{"formula": "hexagonal LaCl3", "sg": "P63/m", "xc": "r2SCAN+rVV10", "rms displacement at 298 K (La, c) [Å]": 0.087, "rms displacement at 298 K (La, perpendicular to c) [Å]": 0.101, "rms displacement at 298 K (Cl, c) [Å]": 0.108, "rms displacement at 298 K (Cl, perpendicular to c) [Å]": 0.111}
{"formula": "AgIn5S8", "sg": "P-42m", "case": "at 600 K", "xc": "r2SCAN+rVV10", "lattice thermal conductivity (a) [W/(m K)]": 1.3, "lattice thermal conductivity (b) [W/(m K)]": 1.3, "lattice thermal conductivity (c) [W/(m K)]": 0.53}
{"formula": "reedmergnerite (NaSi3BO8)", "case": "at 300 K", "xc": "r2SCAN", "cubic forces at classical thermal displacements percent of harmonic": 13, "four phonon percent of heat carrying phonons scattering": 15, "tunnelling percent of conductivity": 16}
{"formula": "YAgHfS4", "sg": "Imma", "case": "at 300 K", "xc": "r2SCAN", "lattice thermal conductivity [W/(m K)]": 1.9, "isotopically pure lattice thermal conductivity [W/(m K)]": 1.9, "lattice thermal conductivity in 100 nm grains [W/(m K)]": 1.3, "lattice thermal diffusivity [mm²/s]": 1.2, "isochoric heat capacity [MJ/(m³ K)]": 1.63, "heat capacity weighted anharmonic linewidth percent of frequency": 2.9}
{"formula": "O3-sodium chromite", "sg": "R-3m", "xc": "HSE06", "electronic permittivity": 3.80, "refractive index": 1.95, "birefringence": 0.334, "reflectance below the gap": 0.104, "electronic polarisability [Å³ per formula unit]": 4.68}
{"formula": "Ni2PtS6", "sg": "C2/m", "xc": "r2SCAN+rVV10", "remark": "may be too low, without LO-TO splitting", "highest phonon frequency [cm-1]": 382}
{"formula": "BaIn2Si3O10", "sg": "P21/m", "xc": "r2SCAN", "isochoric specific heat at 298 K [J/(g K)]": 0.447}
{"formula": "ordered Ta1.8Nb0.2O5", "sg": "I-4", "xc": "r2SCAN", "nearest neighbours (Ta–O) [Å]": 1.83, "nearest neighbours (Nb–O) [Å]": 1.84}
{"formula": "MgSnN2 (magnesium tin nitride)", "sg": "I-42d", "xc": "r2SCAN", "volume [Å³ per atom]": 13.9}
{"formula": "ReGaSi", "sg": "P4/nmm", "case": "at 300 K", "xc": "r2SCAN", "frequency below which heat is carried (50%) [cm-1]": 105, "frequency below which heat is carried (90%) [cm-1]": 190}
{"formula": "YMgCu4", "sg": "F-43m", "xc": "r2SCAN", "plasma energy [eV]": 4.7, "root mean square Fermi speed [×10⁶ m/s]": 0.57, "states of both spins at Fermi level [per eV per atom]": 0.39, "electron phonon coupling lambda": 0.25, "transport electron phonon coupling": 0.25, "phonon energy below which half of the transport coupling lies [meV]": 16}
{"formula": "SrSi2O5", "sg": "Cmce", "xc": "r2SCAN", "mean on site force constant (Sr) [N/m]": 124, "mean on site force constant (Si) [N/m]": 590, "mean on site force constant (O) [N/m]": 320}
{"formula": "LaZnB5O10 (lanthanum zinc pentaborate)", "sg": "P21/c", "xc": "HSE06", "electronic permittivity": 3.12, "refractive index": 1.77, "birefringence": 0.042, "reflectance below the gap": 0.077, "electronic polarisability [Å³ per formula unit]": 15.7}
{"formula": "La2N2Se", "sg": "C2/c", "xc": "r2SCAN", "remark": "without LO-TO splitting", "highest zone-center phonon [cm⁻¹]": 1044}
{"formula": "AgMn3O8", "sg": "C2/m", "xc": "r2SCAN+U", "rms displacement at 298 K (Ag, a) [Å]": 0.099, "rms displacement at 298 K (Ag, b) [Å]": 0.113, "rms displacement at 298 K (Ag, c) [Å]": 0.078, "rms displacement at 298 K (Mn, a) [Å]": 0.074, "rms displacement at 298 K (Mn, b) [Å]": 0.068, "rms displacement at 298 K (Mn, c) [Å]": 0.082}
{"formula": "NaCl·2H2O", "sg": "P21/c", "xc": "r2SCAN+rVV10", "vibrational free energy (50 K) [meV/atom]": 177, "vibrational free energy (100 K) [meV/atom]": 175, "vibrational free energy (200 K) [meV/atom]": 166, "vibrational free energy (298 K) [meV/atom]": 149, "vibrational free energy (600 K) [meV/atom]": 71, "vibrational free energy (1000 K) [meV/atom]": -77}